Computed values

Q: What does HISS give for an O vacancy with added F near the interface of SiO2 on Si0.5Ge0.5(001) strained to Si (0.3 Å into the Si0.5Ge0.5 from interface 1) (remark: one site in one model; a metastable level in HSE06; the same calculation in HSE06 missed its lab check)?
A: The +1/0 trap level above the Si0.5Ge0.5 valence band edge is 0.68 eV and the 0/-1 trap level above the Si0.5Ge0.5 valence band edge is 0.75 eV.